Calculated properties

Crystal  Symmetry  Functional  Calculated E$_{gap}$ [eV]  measured
V$_3$NbO$_{10}$  P-4m2  HSE06 hybrid DFT  2.61  -
Mg2GeSeBrCl3  P3m1  r2SCAN meta-GGA  2.48  -
monoclinic Cu1 Gd1 Hg23 Mg7 Te32  Cm  HSE06 hybrid DFT  0.84  -
In$_{15}$MnTe$_7$Se$_{16}$Cl  Cm  r2SCAN+rVV10  1.64  -
Y2Ni2O7  P-1  r2SCAN meta-GGA  0.12  -
Al$_7$Zn$_2$Na$_2$P$_9$  Imm2  r2SCAN+rVV10  1.27  -
IrSr$_2$LiO$_6$  I4/m  HSE06 hybrid DFT  0.61  -
Zn2Sn2Sb3As  C2  r2SCAN+rVV10  0.13  -
LiSr3GaAs2S2  P2/m  r2SCAN meta-GGA  0.88  -
GeO2  Pbcn  HSE06 hybrid DFT  4.01  GeO2 (rutile, P42/mnm): band gap = 4.68 eV
SnCaSe$_2$  Imma  HSE06 hybrid DFT  0.68  -
Ba3SrTi4O12  I4mm  G0W0 with spin-orbit coupling  3.56  -
Ga$_4$AuNa$_3$Si$_8$O$_{24}$  P2  HSE06 hybrid DFT  3.97  -
AgMoO$_6$As  Pna2$_1$  HSE06 hybrid DFT  3.27  -
PbYGe  Cmcm  r2SCAN meta-GGA  0.00  -
Ag$_3$K$_2$Cs$_7$As$_2$I$_6$  R-3m  HSE06 hybrid DFT  2.34  -